pristine β-Si3N4(0001), surface Si atom (bonded to 3 N, and to C of the adsorbate; 0.2 Å below the adsorbate-free surface's top heavy atom; one of 2 alike) beside reacted ZnEt2 (split into C2H5Zn (on N and Si) and C2H5 (on Si)), at a coverage of 0.67/nm² by r2SCAN ΔSCF on r2SCAN+rVV10 geometries (remark: its lab check passed, but had no case like this; the surface is metastable, as it has a lower form; other products may be lower) → Si 2p3/2 BE (vs. E_vac of the adsorbate-free surface, one-point calibration to experiment) 106.08 eV, Si 2p3/2 CLS relative to the substrate component -0.73 eV, initial-state Si 2p3/2 chemical shift referenced to the substrate signal -0.70 eV, screening component of the substrate-referenced silicon 2p3/2 binding-energy shift -0.03 eV
amorphous SiO2 with 4.1 F per nm², surface Si atom (bonded to F and 2 O, and to C of the adsorbate; 1.5 Å below the adsorbate-free surface's top heavy atom) beside reacted AlMe3 (split into C2H6Al (on F and O) and CH3 (on Si)), coverage 0.69 per nm² by r2SCAN ΔSCF on r2SCAN+rVV10 geometries (remark: its lab check passed, but had no case like this; one small patch, and a learned potential made the glass; the surface is metastable, as it has a lower form; other products may be lower) → Si 2p3/2 BE (vs. E_vac of the adsorbate-free surface, one-point calibration to experiment) 108.86 eV, Si 2p3/2 CLS relative to the substrate component -0.64 eV, initial-state Si 2p3/2 chemical shift referenced to the substrate signal -0.71 eV, screening component of the substrate-referenced silicon 2p3/2 binding-energy shift 0.07 eV
clean NiSi(010) (Pnma setting, b the shortest axis), surface Si atom (bonded to 4 Ni and Si, and to Ga of the adsorbate; 0.2 Å above the adsorbate-free surface's top heavy atom; one of 2 alike) beside reacted GaCl3 (split into Cl2Ga (on Ni and Si) and Cl (on Si)), at a coverage of 0.89/nm² by RPBE ΔSCF on r2SCAN+rVV10 geometries (remark: its lab check passed, but had no case like this; the thin slab distorts; the surface is metastable, as it has a lower form; other products may be lower) → EB(Si 2p3/2) (EF = 0, calibrated to one experimental line) 99.01 eV, Si 2p3/2 CLS relative to the substrate component -0.67 eV
unpassivated silicon (100) in the p(2×2) tilted-dimer structure, surface Si atom (bonded to Si, and to 2 F and N of the adsorbate; 0.1 Å above the adsorbate-free surface's top heavy atom) beside reacted NF3 (split into N (on Si) and 3 × F (on Si)), at a coverage of 0.85/nm² by HSE06 ΔSCF on r2SCAN+rVV10 geometries (remark: other products may be lower) → Si 2p3/2 BE (vs. E_vac of the adsorbate-free surface, one-point calibration to experiment) 107.04 eV, Si 2p3/2 CLS relative to the substrate component 2.75 eV
pristine iridium (111) substrate, Si atom (in ClSi; bonded to Cl, and to 3 Ir of the surface) of reacted SiH3Cl (split into ClSi (on Ir) and 3 × H (on Ir)), at a coverage of 0.98/nm² by r2SCAN ΔSCF on r2SCAN+rVV10 geometries (remark: its lab check passed, but had no case like this; other products may be lower) → EB(Si 2p3/2) (EF = 0, calibrated to one experimental line) 100.37 eV
adsorbate-free (111) surface of CoSi2 with Si/Co/Si as its top three atomic layers, surface Si atom (bonded to 3 Co and 3 Si, and to Cl of the adsorbate; 0.2 Å below the adsorbate-free surface's top heavy atom) beside reacted ClF3 (split into Cl (on Si) and 3 × F (on Si)), at a coverage of 0.91/nm² by RPBE ΔSCF on r2SCAN+rVV10 geometries (remark: its lab check passed, but had no case like this; other products may be lower) → EB(Si 2p3/2) (EF = 0, calibrated to one experimental line) 100.11 eV, Si 2p3/2 CLS relative to the substrate component 0.61 eV
Si0.5Ge0.5(100)-(2×1), with one H on each dimer atom, surface Si atom (bonded to H, Si and Ge, and to C of the adsorbate; 0.1 Å above the adsorbate-free surface's top heavy atom) beside reacted CO (inserted into a surface Ge-Si bond), coverage 0.82 per nm² by r2SCAN ΔSCF on r2SCAN+rVV10 geometries (remark: one random arrangement of the alloy; other products may be lower) → Si 2p3/2 BE (vs. E_vac of the adsorbate-free surface, one-point calibration to experiment) 104.21 eV, Si 2p3/2 CLS relative to the substrate component 0.26 eV, initial-state Si 2p3/2 chemical shift referenced to the substrate signal -0.10 eV, screening component of the substrate-referenced silicon 2p3/2 binding-energy shift 0.36 eV
NiAl(110) (clean surface), Si atom (bonded to 4 F, and to Ni of the surface) of intact adsorbed SiF4, at a coverage of 1.08/nm² by r2SCAN ΔSCF on r2SCAN+rVV10 geometries (remark: its lab check passed, but had no case like this; partly dissociated, with a bond stretched by over 18%) → EB(Si 2p3/2) (EF = 0, calibrated to one experimental line) 102.09 eV
pristine molybdenum (110) substrate, Si atom (bonded to N and 3 C) of intact adsorbed SiMe3(NEt2), at a coverage of 0.89/nm² by r2SCAN ΔSCF on r2SCAN+rVV10 geometries (remark: its lab check passed, but had no case like this; the hole is probably overscreened in this small cell) → EB(Si 2p3/2) (EF = 0, calibrated to one experimental line) 101.37 eV
uncovered, distorted (100) face of TaN in its cubic phase, Si atom (bonded to 4 H, and to N of the surface) of intact adsorbed SiH4, at a coverage of 0.65/nm² by PBEsol ΔSCF on r2SCAN+rVV10 geometries (remark: its lab check passed, but had no case like this; the thin slab distorts; the surface is metastable, as it has a lower form; the slab is probably too thin, so it may be 0.4 eV off; at best metastable, as a reacted form is lower) → EB(Si 2p3/2) (EF = 0, calibrated to one experimental line) 101.38 eV
bare C54-TiSi2(001), surface Si atom (bonded to 4 Ti, and to Ta of the adsorbate; 0.1 Å above the adsorbate-free surface's top heavy atom) beside reacted Ta(NMe2)5 (split into C8H24N4Ta (on Si and Ti) and C2H6N (on Ti)), coverage 0.64 per nm² by r2SCAN ΔSCF on r2SCAN+rVV10 geometries (remark: its lab check passed, but had no case like this; the thin slab distorts; the surface is metastable, as it has a lower form; other products may be lower) → EB(Si 2p3/2) (EF = 0, calibrated to one experimental line) 99.05 eV, Si 2p3/2 CLS relative to the substrate component 0.08 eV, initial-state Si 2p3/2 chemical shift referenced to the substrate signal 0.15 eV, screening component of the substrate-referenced silicon 2p3/2 binding-energy shift -0.07 eV
am-InGaZnO4 with a surface OH concentration of 6.9 per nm², Si atom (in C3H9Si; bonded to 3 C, and to O of the surface) of reacted SiMe3Cl (split into C3H9Si (on O) and Cl (on In)), at a coverage of 0.86/nm² by HSE06 ΔSCF on r2SCAN+rVV10 geometries (remark: its lab check passed, but had no case like this; one small patch, and a learned potential made the glass; the surface is metastable, as it has a lower form; other products may be lower) → Si 2p3/2 BE (vs. E_vac of the adsorbate-free surface, one-point calibration to experiment) 106.21 eV